Crystal  Space group  Case  Method  Remark  Result  measured
Au1 Ni3 Pt1 Sc1  R3m  -  MACE-MPA-0 (machine-learned potential)  -  B0 159 GPa  -
Cd3ZnTe4  Pm  neutral Te vacancy (site 3 of 4), 32-atom cell  r²SCAN  -  average outward movement of the atoms coordinating the defect site -0.051 Å; largest displacement of a host atom 0.919 Å  -
Ni1 Si1  Pmmn  Mn-on-Si substitution, 1 in 16  r²SCAN  -  lattice parameter along the a axis 2.916 Å; unit-cell edge length b 3.310 Å; cell length c 4.708 Å; average distance from the dopant site to its 6 nearest neighbors 2.468 Å; per-atom volume change ΔV/V0 0.448 %  -
Al2 Nb2 Ti3(0001)  R-3m  13.3 Å film  PET-OMAD-S (machine-learned potential)  -  surface energy per unit area 2.49 J m-2  -
TlIrCrO6  P312  neutral Cu interstitial, 27-atom cell, from the pure elements  GGA-PBEsol  doubtful  defect formation energy 0.19 eV  -
Pd1 Zn3(100)  I4/mmm  3.7 Å film  optB88-vdW  doubtful  density of states N(E) averaged over approximately EF ± 0.2 eV 0.421 states/eV per atom  -
Cr1 Mo2 N4 V1  P3m1  neutral vanadium vacancy, 32-atom cell, from the pure elements  HSE  doubtful: it includes the strain energy of another functional's geometry  defect formation energy 1.75 eV  -
Hf2 In1 Zn1(110)  P4/mmm  10.7 Å film  r²SCAN+SOC  -  computed energy band gap 0.00 eV  -
Y2Au3Ga4Al  C222  Zn substituting for Ga (site 3 of 3), 1 in 12  GGA-PBEsol  -  lattice parameter along the a axis 5.759 Å; unit-cell edge length b 5.776 Å; cell length c 11.32 Å; average distance from the dopant site to its 5 nearest neighbors 2.549 Å; per-atom volume change ΔV/V0 -0.176 %  -
Ni5CuAl4  P4/mmm  (101) surface, 11.3 Å film  optPBE-vdW  -  computed energy band gap 0.00 eV  -
As1 Ga1(100)  P4_2/mnm  6.9 Å film  HSE  -  conduction band minimum below the vacuum level 4.00 eV  As1 Ga1 (F-43m): electron affinity 4 eV (single crystal, (100) face, photoemission yield spectroscopy)
spinel Mg2VO4  -  Nb-on-Mg substitution, 1 in 8  r²SCAN  -  energy of substitution 1.15 eV  -
Co1 Ni5 Pt1(11-20)  R3m  6.4 Å film  GGA-PBEsol  -  mean NN distance 2.370 Å; vertical distance between the film's topmost and bottommost nuclei 5.453 Å; smallest interatomic separation 2.290 Å  -
BaLaCuS3  P21/m  (010) surface, 8.1 Å film  HSE  -  computed energy band gap 2.56 eV  -
Al2 In3 Ti3(10-10)  P-62m  6.4 Å film  r²SCAN  -  mean NN distance 2.780 Å; vertical distance between the film's topmost and bottommost nuclei 4.762 Å; smallest interatomic separation 2.673 Å  -
ordered Cd0.8Hg0.2Se0.4Te0.6  R3m  -  GGA-PBEsol  -  enthalpy of formation -0.39 eV per atom  -
Bi3 Cs4 Tl1  Pmm2  -  rMS-RPBEl  -  density of states N(E) averaged over approximately EF ± 0.4 eV 0.424 states/eV per atom  -
ordered Hg0.5Zn0.5S(010)  Pmc2_1  6.9 Å film  vdW-DF-C09  -  surface energy per unit area 0.46 J m-2  -
Pt1 Si3 Y2  P6/mmm  -  r²SCAN-L  -  density of states N(E) averaged over approximately EF ± 0.4 eV 0.324 states/eV per atom  -
ordered GaP0.25As0.75  Pm  neutral As on the P site (site 2 of 2), 32-atom cell, from the pure elements  SG4  doubtful: it includes the strain energy of another functional's geometry  defect formation energy 0.15 eV  -
Ag1 In2 Mn1 Se4  I-42m  -  r²SCAN  -  lattice parameter along the a axis 6.237 Å; cell length c 11.69 Å  -
BaCaSi  Pnma  (100) surface, 4.2 Å film  HSE  -  computed energy band gap 0.59 eV  -
In3 Sc2(100)  P4/m  3.5 Å film  GGA-PBEsol  doubtful  density of states N(E) averaged over approximately EF ± 0.2 eV 1.135 states/eV per atom  -
Bi1 Sb5 Te9  P3m1  -  LDA  -  computed E_LUMO − E_HOMO 0.166 eV  -
Au2 Ba1 Ga2 Hf1(11-20)  P-6m2  8.9 Å film  vdW-DF3-opt1  -  work function Φ 3.72 eV  -
Ni3 Pd1 Pt1  C2/m  Ag-on-Pd substitution, 1 in 6  r²SCAN  -  lattice parameter along the a axis 8.470 Å; unit-cell edge length b 2.657 Å; cell length c 11.44 Å; average distance from the dopant site to its 12 nearest neighbors 2.713 Å; per-atom volume change ΔV/V0 0.570 %  -
Al2 As3 Ga1(10-10)  P6_3mc  10.4 Å film  HSEsol  -  computed lowest direct bandgap 1.933 eV  -
S2 Se2 Sn1 Ti1  C2/m  -  optB88-vdW  -  computed energy band gap 0.00 eV  -
ZrNi2In5  I4/mmm  (100) surface, 10.8 Å film  mBEEF  doubtful: it includes the strain energy of another functional's geometry  surface energy per unit area 1.03 J m-2  -
Sc4SiTe3  I4/mmm  -  r²SCAN  -  lattice parameter along the a axis 5.770 Å; cell length c 11.73 Å  -
ScNiNO  Pmmm  neutral N vacancy, 32-atom cell  GGA-PBEsol  -  density of states N(E) averaged over approximately EF ± 0.4 eV 0.345 states/eV per atom; total magnetic moment per cell 0.003 μ_B; max. atomic spin moment ms 1.039 μ_B  -
Pd4 W1  I4/m  -  HSE  -  computed energy band gap 0.00 eV  -